When the point defect Sn_{Mo} in 2H-molybdenum diselenide (P63/mmc) (1 in 8) is calculated with r2SCAN+D3(BJ), the substitution energy E_sub is 4.55 eV.

When N substituting for S (site 6 of 7) in Ta3WS7Se (Cm) (1 in 21) is calculated with HSE06 (remark: doubtful: it includes the strain energy of another functional's geometry), the substitution energy E_sub is 1.34 eV.

We ran HSE06 on the point defect Ta_{Al} in WAlO4 (C2/m) (1 in 6) (remark: doubtful: it includes the strain energy of another functional's geometry) and found that its substitution energy E_sub is 2.14 eV.

When Hf substituting for Zr in YZrN2 (R-3m) (1 in 7) is calculated with r²SCAN, the substitution energy E_sub is -0.01 eV.

When the point defect Ti_{V} (5-fold site) in V4N3 (I4/mmm) (1 in 20) is calculated with MACE-MPA-0 (machine-learned potential), the substitution energy E_sub is -1.05 eV.

When the point defect C_{B} in La2Pd6B (R-3m) (1 in 4) is calculated with HSE06, the substitution energy E_sub is 2.43 eV.

We ran HSE06 on Ge substituting for Bi in ScTl2BiS4 (P2/m) (1 in 4) (remark: doubtful: it includes the strain energy of another functional's geometry) and found that its substitution energy E_sub is 1.09 eV.

We ran r2SCAN+SOC on the point defect In_{Bi} in Ni5GaBi (P4/mmm) (1 in 4) (remark: doubtful: it includes the strain energy of another functional's geometry) and found that its substitution energy E_sub is -0.42 eV.

When Cr substituting for Lu in M-type LuTaO4 (C2/c) (1 in 4) is calculated with HSE06, the substitution energy E_sub is 5.29 eV.

We ran PET-OMat-S (machine-learned potential) on the point defect Mn_{Ag} in AgGa2Se4 (P-42m) (1 in 4) and found that its substitution energy E_sub is -0.99 eV.

When Co substituting for Au in Ba5Au2O8 (I4/mmm) (1 in 4) is calculated with HSE06 (remark: doubtful: it includes the strain energy of another functional's geometry), the substitution energy E_sub is -2.11 eV.

We ran optPBE-vdW on the point defect Au_{Pd} (12-fold site) in LaPd8Cu4 (C2/m) (1 in 16) (remark: doubtful: it includes the strain energy of another functional's geometry) and found that its substitution energy E_sub is -0.16 eV.

When the point defect Te_{As} (site 2 of 2) in Ga7P3As4 (R3) (1 in 8) is calculated with MACE-MPA-0 (machine-learned potential), the substitution energy E_sub is 0.16 eV.

We ran r2SCAN-L on Ge substituting for Al in SrGa3Al4 (P4/mmm) (1 in 16) (remark: doubtful: it includes the strain energy of another functional's geometry) and found that its substitution energy E_sub is 0.47 eV.

We ran MACE-MPA-0 (machine-learned potential) on the point defect Pd_{Pt} (next to 6 Mg and 3 Sc) in MgScPt (P31m) (1 in 18) and found that its substitution energy E_sub is 0.79 eV.

When the point defect Pt_{Au} in HfAu2Al (Fm-3m) (1 in 16) is calculated with HSE06 (remark: doubtful), the substitution energy E_sub is -1.52 eV.

When the point defect Al_{Si} in LaRh6Si3Sb (P-6m2) (1 in 9) is calculated with PET-OMat-S (machine-learned potential), the substitution energy E_sub is 0.22 eV.

When the point defect Te_{Se} (site 3 of 7) in TiSn3SSe7 (Pm) (1 in 14) is calculated with r2SCAN+D3(BJ), the substitution energy E_sub is 0.65 eV.

When the point defect P_{C} in dititanium carbide (I41/amd) (1 in 8) is calculated with LDA (remark: doubtful: it includes the strain energy of another functional's geometry), the substitution energy E_sub is 0.76 eV.

We ran optB88-vdW on the point defect Ge_{Sn} in ScPt9Sn2 (P4/mmm) (1 in 4) (remark: doubtful: it includes the strain energy of another functional's geometry) and found that its substitution energy E_sub is 0.16 eV.

We ran SevenNet-0 (machine-learned potential) on S substituting for F (site 2 of 4) in BaBr2F8 (I-4) (1 in 32) and found that its substitution energy E_sub is 2.93 eV.

We ran PBEsol on As substituting for Se in Cd8SeTe7 (P3m1) (1 in 4) and found that its substitution energy E_sub is 1.81 eV.

We ran r2SCAN+D4 on the point defect In_{Hg} in AgHg2BS4 (Pmn21) (1 in 8) and found that its substitution energy E_sub is -0.08 eV.

When Ba substituting for Sc in ScAlO3 perovskite (Pnma) (1 in 8) is calculated with vdW-DF-cx (remark: doubtful: it includes the strain energy of another functional's geometry), the substitution energy E_sub is 6.13 eV.

We ran PBEsol on the point defect N_{C} in Mn2ZnC (R-3m) (1 in 7) and found that its substitution energy E_sub is -0.91 eV.

When the point defect N_{O} (next to 2 Al and 2 Ga) in CuGa3Al2O8 (Imm2) (1 in 16) is calculated with r²SCAN, the substitution energy E_sub is 2.69 eV.

We ran HSE06 on the point defect As_{O} in anatase titanium dioxide (1 in 20) and found that its substitution energy E_sub is 7.71 eV.

When the point defect Ru_{Co} in Mn2CoGe (F-43m) (1 in 8) is calculated with MACE-MPA-0 (machine-learned potential), the substitution energy E_sub is 0.25 eV.

When K substituting for Li in LiO (P42/mnm) (1 in 16) is calculated with MACE-MPA-0 (machine-learned potential), the substitution energy E_sub is 1.82 eV.

When Au substituting for Ni in NiAgCu2Al6 (P3m1) (1 in 4) is calculated with PBEsol, the substitution energy E_sub is 1.02 eV.

We ran PBEsol on the point defect Al_{Hg} in MnHgTe2 (R-3m) (1 in 7) and found that its substitution energy E_sub is 0.62 eV.

We ran vdW-DF-cx on the point defect N_{C} in HfZrCS (P-6m2) (1 in 8) (remark: doubtful: it includes the strain energy of another functional's geometry) and found that its substitution energy E_sub is -1.65 eV.